Simulation summary

1. tetragonal intermetallic Sr5Mg3 (space group P4/mmm): r2SCAN spectral position of the reflectivity minimum 530 nm, reflectivity at the bottom of the spectral dip 46 %
2. trigonal intermetallic MgHf (space group P-3m1): r2SCAN spectral position of the reflectivity minimum 440 nm, reflectivity at the bottom of the spectral dip 58 %
3. monoclinic yttrium sulfide Y3S4 (space group C2/m): r2SCAN spectral position of the reflectivity minimum 650 nm, reflectivity at the bottom of the spectral dip 7 %
4. hexagonal GeHf3Sb2Zr3 (space group P-62m): r2SCAN spectral position of the reflectivity minimum 410 nm, reflectivity at the bottom of the spectral dip 33 %